DFT results

MN15-L run on VSi₂C₃ (Cmc2₁), Cmc21-ordered, unlike-pair fraction 33% finished: density of states within about 0.4 eV of the Fermi energy = 0.266 states/eV per atom
optB88-vdW run on Mg3Y3RhCuZn (P-62c) finished: density of states within about 0.4 eV of the Fermi energy = 0.728 states/eV per atom
r2SCAN meta-GGA run on Sc3SbO3 (C2/m) finished: density of states within about 0.4 eV of the Fermi energy = 0.203 states/eV per atom
DFT (PBEsol) run on BaWO3 (Pm-3m), on the lattice of SrWO3 finished: density of states within about 0.4 eV of the Fermi energy = 0.312 states/eV per atom